Simulation summary

Calculations on substitutional B on the Ge site neighboring a Si monovacancy (B_Ge–V_Si) in zinc blende Si0.5Ge0.5 (an ordered alloy, in its lowest form at each charge) with hybrid DFT (HSE06) (remark: the spin is unsure; not checked against measurements) yield a change in defect formation energy at -1.5% volumetric strain under hydrostatic deformation, charge state -1, Fermi level at the VBM of -199 meV, a change in defect formation energy at +1.5% volumetric strain under hydrostatic deformation, charge state -1, Fermi level at the VBM of 174 meV, a ΔE_f at -2% biaxial strain in the (001) plane, lowest-energy defect orientation, q = -1, E_F = E_VBM of -505 meV, a ΔE_f at +2% biaxial strain in the (001) plane, lowest-energy defect orientation, q = -1, E_F = E_VBM of 71 meV, a change in defect formation energy at -1% strain under uniaxial stress along [110] for charge state -1, most favorable orientation, Fermi level at the VBM of -184 meV and a change in defect formation energy at +1% strain under uniaxial stress along [110] for charge state -1, most favorable orientation, Fermi level at the VBM of -2 meV.
With PBEsol on HSE06 geometries, we obtain for substitutional Li on the Zn site (Li_Zn) in indium gallium zinc oxide (InGaZnO4) (#10) (Ga and Zn ordered in rows, charge 0, spin 1/2, about C1 symmetry, nucleus: Zn with 4 O at 1.97 to 2.03 Å, 2.03 Å from the atom with the most spin) (remark: the isotropic part lacks core polarization) an isotropic hyperfine coupling constant of ⁶⁷Zn of -14.1 MHz and a ⁶⁷Zn dipolar hyperfine coupling T (A∥ = a_iso + 2T) of -1.83 MHz.
With r²SCAN+rVV10, we obtain for the band of the O-H stretch of hydrogen-bonded OH bonded to Si (the 3rd highest in wavenumber of 3 such; one mode per cell) at the reacting site before the step O-H* + HfCl4 → O-HfCl3* + HCl on amorphous SiO2 with 4.1 OH/nm² (1.5 nm² cell) (remark: such values missed their lab check in r2SCAN+rVV10; one small patch, and a learned potential made the glass; rough for a hydrogen-bonded group) an anharmonic wavenumber estimated from a Morse potential of 3276 1/cm.
Calculations on one H2O molecule in amorphous SiOₓ with x = 1.75 (modelled as Si40O70) (at one cell's lowest site, centred 2.71 Å from the nearest atom of the undisturbed glass, closest contact H to O 2.06 Å) with r²SCAN+rVV10 (remark: not checked against measurements; the glass is a bond-switching model) yield a ΔE_sol (free gas → dissolved state, negative if exothermic) of -0.70 eV and a zero-point vibrational energy (ZPVE) correction to the solution energy of 0.10 eV.
With HSE06 on r²SCAN geometries, we obtain for an O atom (bonded to 3 In; 2.85 Å from the defect) at an O vacancy holding one H (charge -1; as H on metal; the missing O was bonded to 3 In; nearest metals In at 2.1 Å, In at 2.1 Å, In at 3.1 Å, In at 3.6 Å and Ga at 3.7 Å) in amorphous indium gallium zinc oxide with an atomic ratio of In:Ga:Zn = 10:1:1 (remark: such values missed their lab check; a learned potential made the glass; it may ionize in a larger cell; metals trap two of the electrons, and in HSE06 such forms are almost never as stable as charge +1; includes a lasting rearrangement of the glass) a C_Q(¹⁷O) of 5.89 MHz.
With harmonic transition-state theory on RPBE//rev-vdW-DF2, we obtain for SiClN(CH3)2* dissociation into N(CH3)2* + SiCl* on ScSi(010) with a mixed Sc/Si termination (c < a < b) (remark: a bond is so stretched that an adsorbate may be little more than its pieces; a reactant or product has no intact minimum; further bonds break past the saddle) a log10 of the reverse rate constant in s⁻¹ at 300 °C, per site at unit coverages of -0.1.
Calculations on wurtzite AlN with Sb on 8.33% of the cation sites (stress-free, one quasi-random Al44Sb4N48 cell, single domain) with r²SCAN+rVV10 (remark: not checked against measurements) yield a C11 of 354 GPa, a C12 of 137 GPa, a C13 of 99 GPa, a C33 of 351 GPa and a C44 of 94 GPa.
Calculations on ScAgSn (P-62m) (r2SCAN structure) with HSE06 + Boltzmann transport with a constant mean free path (remark: not checked against measurements) yield a [ρ(B) − ρ(0)]/ρ(0) (orbital, B ⊥ J, mean of three axes, Bλ = 100 T nm) of 1.4 %, a [ρ(B) − ρ(0)]/ρ(0) (orbital, B ⊥ J, mean of three axes, Bλ = 1000 T nm) of 78 %, a three-axis-averaged longitudinal orbital magnetoresistance at Bλ = 100 T·nm of 0.40 % and a three-axis-averaged longitudinal orbital magnetoresistance at Bλ = 1000 T·nm of 11 %.
With harmonic transition-state theory on optB88-vdW//rev-vdW-DF2, we obtain for the reaction CH2CHC* → CHCHC* + H* on Rh(211) (remark: the same calculation in rev-vdW-DF2 missed its lab check on barriers) a log₁₀ of the forward rate constant k_f (s⁻¹) at 200 °C of 9.9, a log₁₀ of the forward rate constant k_f (s⁻¹) at 300 °C of 10.4, a log₁₀ of the forward rate constant k_f (s⁻¹) at 400 °C of 10.8 and a log10 of the reverse rate constant in s⁻¹ at 300 °C, per site at unit coverages of 7.5.
Calculations on the coincidence interface of NiAl(110) with bcc Ta(110) (matched at 2:3 surface cells, rotated by 0°, Ta strained by 0.1% and 0.1%) with RPBE (remark: not checked against measurements; an idealized interface) yield a work of separation on the NiAl side of the interface, with the NiAl interfacial layer left behind of 2.87 J m⁻².
Calculations on Heusler InAg2Li with RPBE (remark: not checked against measurements) yield a ρ₀λ product (constant mean free path approximation) of 10.1 ×10⁻¹⁶ Ω m².
Calculations on the reaction Ni(iPr-dad)2(g) + 2 SiH3CH3(g) → NiSi2(s) + iPr-dad(g) + 5/3 CH3CHCH2(g) + CH2CCH2(g) + 2 HCN(g) + 6 H2(g) (iPr-dad: 1,4-diisopropyl-1,4-diazabutadiene) with ωB97M(2) with measured sublimation enthalpies and rev-vdW-DF2's formation energy of the solid (remark: the same calculation in ωB97M-V missed its lab check) yield a reaction enthalpy at 298 K of 5.31 eV.
Calculations on a Ga atom (neighbours O at 1.87, 1.92, 1.98 and 2.00 Å; H at 1.68 Å; nearest metal Ga at 2.95 Å; 1.68 Å from the defect) at an O vacancy holding two H (charge 0; as two H on metals; the missing O was bonded to 1 In and 3 Ga; nearest metals Ga at 2.1 Å, Ga at 2.1 Å, In at 2.3 Å, Ga at 2.8 Å and In at 3.5 Å) in amorphous In-Ga-O with In:Ga = 1:5 with DFT (r2SCAN) (remark: not checked against measurements; a learned potential made the glass; with the core hole its sign may differ) yield a Ga 1s binding energy shift in the initial-state approximation, relative to the Ga mean in the pristine film of -0.07 eV and a Ga 1s BE shift (initial state only, same atom, defective minus pristine) of -0.20 eV.
Calculations on the reaction Ni(Cp)* + O* → Ni(cyclo[CCHCHCHCH])* + OH* on Ni(111) with RPBE//rev-vdW-DF2 yield an activation energy relative to the separately adsorbed reactants of 1.75 eV.
With harmonic transition-state theory on rev-vdW-DF2, we obtain for the reaction Al(N(CH3)2)(CH3)* → Al(N(CH3)2)* + CH3* on Mo(110) (remark: this method missed its lab check on barriers) a log₁₀ of the forward rate constant k_f (s⁻¹) at 200 °C of 5.6, a log₁₀ of the forward rate constant k_f (s⁻¹) at 300 °C of 6.6, a log₁₀ of the forward rate constant k_f (s⁻¹) at 400 °C of 7.2 and a log10 of the reverse rate constant in s⁻¹ at 300 °C, per site at unit coverages of 5.9.
Calculations on Ni2CaSi (#194) (r2SCAN structure) with r²SCAN + Boltzmann transport with a constant mean free path (remark: not checked against measurements) yield a [ρ(B) − ρ(0)]/ρ(0) (orbital, B ⊥ J, mean of three axes, Bλ = 100 T nm) of 2.0 %, a [ρ(B) − ρ(0)]/ρ(0) (orbital, B ⊥ J, mean of three axes, Bλ = 1000 T nm) of 25 %, a three-axis-averaged longitudinal orbital magnetoresistance at Bλ = 100 T·nm of 1.2 % and a three-axis-averaged longitudinal orbital magnetoresistance at Bλ = 1000 T·nm of 11 %.
With PW6B95-D3(BJ)//ωB97X-D3(BJ), we obtain for the entrance-channel complex of the gas-phase SiF4 + AlCl3 → SiClF3 + AlCl2F exchange reaction (singlet) (remark: not checked against measurements) an enthalpy relative to the separated reactants at 298 K of -28.8 kJ mol⁻¹.
Calculations on a Ga atom (bonded to 4 O; to 5 O without the defect; 2.19 Å from the defect) at an O vacancy holding one H (charge +1; as H on metal; the missing O was bonded to 1 In, 1 Ga and 2 Zn; nearest metals Zn at 2.0 Å, Zn at 2.0 Å, Ga at 2.2 Å, In at 2.9 Å and Zn at 3.1 Å) in amorphous indium gallium zinc oxide with an atomic ratio of In:Ga:Zn = 2:1:2 with LAK on r²SCAN geometries (remark: such values missed their lab check; a learned potential made the glass; includes a lasting rearrangement of the glass) yield a C_Q (e²qQ/h) of ⁷¹Ga of 47.3 MHz.
With ωB97M-V//r²SCAN+rVV10, we obtain for the reaction O-H* + Hf(NEtMe)4 → O-Hf(NEtMe)3* + HNEtMe (Hf(NEtMe)4 = tetrakis(ethylmethylamido)hafnium) at a full inhibitor layer of acetylacetone (enol) (bound by Hacac + OH* → C5H7O2* + H2O; 3.3 per nm²) on amorphous HfO2 with 6.7 OH/nm² (1.19 nm² cell) (remark: not checked against measurements; a surface atom is drawn up, over an unknown barrier; an unconfirmed saddle; crowded by its periodic images; one patch of a glass that a learned potential made) a ΔE‡ (from the adsorbed state) of 1.94 eV.
With DFT (r2SCAN), we obtain for the Frank partial of interstitial type in BAs (F-43m) (Burgers vector 1/3⟨111⟩, line along ⟨110⟩, fault plane (111), core structure: 5/7 ring, with every atom fourfold, dipole array with cores 17 Å apart) (remark: not checked against measurements) a prelogarithmic energy factor of 0.612 eV/Å and an excess volume per unit length, mean of the As and B cores of 2.5 Å³/Å.
Calculations on the stepwise complex formation equilibrium [SnF4(H2O)2] + F⁻ ⇌ [SnF5(H2O)]⁻ + H2O in aqueous medium with DLPNO-CCSD(T)/CBS//B3LYP-D4 plus ωB97M-V/SMD solvation with no outer waters (remark: the same calculation in ωB97M-V/SMD missed its lab check; the method's mean absolute error on like measurements is 9.5 log units) yield a log10 of the stability constant at 25 °C of 22.3.
Calculations on CH2OH adsorbed on the (110) facet of Al3Ta with Al as the terminating layer with r²SCAN+rVV10//rev-vdW-DF2 (remark: the same calculation in rev-vdW-DF2 missed its lab check) yield a ΔE_f (vs. CH4(g), H2O(g), H2(g)) of 0.84 eV.
With harmonic transition-state theory on optB88-vdW//rev-vdW-DF2, we obtain for Ta(NH2)F_ads → Ta(HF)(NH)_ads on TaN(10-11) (ε phase, N surface termination) (remark: the same calculation in rev-vdW-DF2 missed its lab check on barriers) a log₁₀ of the forward rate constant k_f (s⁻¹) at 200 °C of -12.4, a log₁₀ of the forward rate constant k_f (s⁻¹) at 300 °C of -7.8, a log₁₀ of the forward rate constant k_f (s⁻¹) at 400 °C of -4.5 and a decadic logarithm of the backward rate coefficient in s⁻¹ at 300 °C of 9.9.
Calculations on the aqueous cleavage of the Si-O bond of Si(OH)2-O in the ring Si(OH)2O(SiH2O) (a cluster model of strained SiO2) by HF (3 further explicit waters, etchant at 1 mol/L, associative path) with PBE0-D3(BJ)/SMD//B3LYP-D4 (remark: this method missed its lab check; the change with temperature is unreliable) yield a log10(k_Eyring/s⁻¹) per bond at 80 °C with 1 mol/L etchant of 6.8.